Crystal, Symmetry, System, Functional, Remark, Result, measured
trigonal CuGaO₂, "P3m1, trigonal", -, DFT-LDA, -, largest spin moment on one atom 0.036 μB, -
beta-Sn₃N₄, -, -, PET-MAD-S 1.6 (machine-learned potential), -, volume 16.8 Å³/atom, -
GeO, -, "2D slab, keeping the NiO lattice", HSE06 hybrid DFT, -, calculated band gap 2.65 eV, -
orthorhombic LuVIn, "Fmm2, orthorhombic", -, GGA-PBE, doubtful: it includes the strain energy of another functional's geometry, formation energy 0.03 eV/atom, -
orthorhombic Pb₃Si₅, "C222, orthorhombic", -, SevenNet-l3i5 (machine-learned potential), without LO-TO splitting, highest zone-center phonon 347 cm-1, -
rhombohedral BePbAs₂, "R3m, rhombohedral", -3.6% uniaxial deformation along [112̄0], r2SCAN meta-GGA, -, density of states within about 0.2 eV of the Fermi level 0.108 states/eV per atom, -
tetragonal ordered Ba₀.₅Sr₀.₅HfO₃, "P4/mmm, tetragonal", -3% biaxial strain parallel to (001), r2SCAN meta-GGA, -, lattice constant a 4.010 Å; lattice constant c 8.397 Å; density 8.336 g/cm³; mean distance to the nearest neighbour 2.190 Å; shortest distance from O to its first shell of neighbours 2.005 Å; longest distance from O to its first shell of neighbours 2.130 Å, -
NaAuRe2O8, I-4, at 6 GPa, BLYP, doubtful, hole mass (harmonic mean over directions) 3.797 m_e, -
trigonal TiSiC₂, "P3m1, trigonal", +2% biaxial strain parallel to (0001), DFT-LDA, -, volume 11.3 Å³/atom, -
cubic Nd₃Tl, "Pm3̄m, cubic", -, GGA-PBE, -, formation energy -0.25 eV/atom, -
TiNbMo2, Fm-3m, -, MACE-MPA-0 (machine-learned potential), -, bulk modulus 182 GPa, -
monoclinic ordered In₀.₇₅Al₀.₂₅Sb, "Cm, monoclinic", "ordered, space group Cm, 42% unlike pairs", WC, doubtful: it includes the strain energy of another functional's geometry, formation energy -0.08 eV/atom, -
tetragonal Sr₂TiSnO₆, "P4mm, tetragonal", +2.25% biaxial strain parallel to (001), RPBE, -, electron effective mass 3.01 m_e, -
In2Ga2Sb3F3, R3, -, PET-MAD-S 1.6 (machine-learned potential), -, lowest optical phonon at the zone centre (negative if imaginary) 18.08 cm⁻¹, -
cubic MnNiGeSn, "F4̄3m, cubic", -, PET-OMat-S (machine-learned potential), -, volume 16.5 Å³/atom, -
monoclinic TiPtS₂Se₂, "P2/m, monoclinic", -, rVV10, -, formation energy -0.77 eV/atom, -
fcc Ni, -, -, PW91, -, magnetic moment 0.65 μB/atom, saturation moment per atom = 0.6 μB (fcc)
monoclinic ordered Ga₀.₇₅Al₀.₂₅N, "Cm, monoclinic", -1.5% uniaxial deformation along [001], GFN1-xTB (tight binding), -, "energy relative to the unstrained cell 1.304 meV/atom; uniaxial stress, positive in tension -2.165 GPa", -
monoclinic YInAlN₃, "P2₁, monoclinic", -, GGA-PBE, -, hole mass (harmonic mean over directions) 1.882 m_e, -
orthorhombic TlNbO₄, "Cmmm, orthorhombic", -, GGA-PBEsol, -, volume 13.2 Å³/atom, -
hexagonal MgBi₂, "P6/mmm, hexagonal", -, SevenNet-l3i5 (machine-learned potential), doubtful: the cell is unstable against strain in DFT, elastic constant C11 24.49 GPa; elastic constant C12 85.22 GPa; elastic constant C13 27.18 GPa; elastic constant C33 71.42 GPa; elastic constant C44 -3.18 GPa, -
trigonal Ce₂NAs, "P3m1, trigonal", -, GGA-PBEsol, -, density 6.129 g/cm³; mean distance to the nearest neighbour 2.441 Å; lattice constant a 3.970 Å; lattice constant c 7.328 Å; mean distance from the Ce site to its first shell of neighbours 2.355 Å, -
tetragonal Li₃NbO₈, "I4̄2m, tetragonal", -, DFT-LDA, -, calculated band gap 2.35 eV, -
hexagonal Fe₃GeS₄O, "P6̄m2, hexagonal", -, HSE06 hybrid DFT, -, calculated band gap 0.00 eV, -
NaNdZr2O6, Fm-3m, at 20 GPa, LAK, -, volume 12.9 Å³/atom, -
trigonal Sn₃ZrS₄Se₄, "P3̄m1, trigonal", -, DFT-LDA, -, hole mass (harmonic mean over directions) 0.549 m_e, -
monoclinic W₂MoS₃Se₃, "Cm, monoclinic", +1.5% biaxial strain parallel to (001), GFN1-xTB (tight binding), -, "energy relative to the unstrained cell 4.978 meV/atom; mean in-plane stress, positive in tension 2.881 GPa", -
trigonal Zn₂Cd₄Se₃Te₃, "P3m1, trigonal", -, GGA-PBEsol, -, volume 29.1 Å³/atom, -
orthorhombic TaNbO₅, "Pmn2₁, orthorhombic", -1.5% biaxial strain parallel to (001), GGA-PBEsol, -, longest distance from O to its first shell of neighbours 2.248 Å; strain normal to the (001) plane 1.283 %, -
trigonal MoSSe, "P3m1, trigonal", -, rev-vdW-DF2, -, shear modulus (Hill average) 32.39 GPa; Young's modulus (Hill average) 79.89 GPa; elastic constant C11 179.4 GPa; elastic constant C12 8.23 GPa; elastic constant C13 29.18 GPa; elastic constant C33 42.84 GPa, -
tetragonal Cu₂MnGaSe₄, "I4̄, tetragonal", -, DFT-LDA, -, magnetic moment 0.50 μB/atom, -
β1-Ni₃Si, -, -, SevenNet-l3i5 (machine-learned potential), -, longitudinal speed of sound in a polycrystal 6.302 km/s; transverse speed of sound in a polycrystal 3.159 km/s; elastic Debye temperature 478.9 K, -